DFT results

compound, symmetry, system, functional, result, lab value
HfMoSn2S8, C2/m, "+1.5% biaxial strain in the (010) plane, other dimensions held", HSE, computed band gap 0.00 eV, -
tetragonal ordered PbS0.2Se0.6Te0.2, I4mm, uniaxially strained by -1.5% along [001], GGA-PBEsol, strain energy 1.781 meV atom⁻¹; uniaxial normal stress (compression negative) -1.500 GPa, -
MgCd2Zn3Te6, Pmm2, -, r²SCAN, atomic volume 31.6 Å3/atom, -
orthorhombic Sn7C, Pmm2, uniaxially strained by -0.75% along [001], SevenNet-l3i5 (machine-learned potential), strain energy 0.137 meV atom⁻¹; uniaxial normal stress (compression negative) -0.187 GPa, -
Y3Ru2Pt, P4/mmm, -, r²SCAN, atomic volume 20.0 Å3/atom, -
orthorhombic SiC, Imm2, under biaxial strain of +1.6% in the (100) plane, HSE, computed band gap 1.34 eV, "unstrained SiC (4H, P63mc): band gap = 3.2 eV (300 K)"
rhombohedral GaBP2, R3m, uniaxially strained by +1.5% along [1-100], PBEsol+D3, computed band gap 0.34 eV, -
monoclinic ScYC, P2/m, -, r²SCAN, density of states within about 0.2 eV of the Fermi energy 0.763 states/eV per atom, -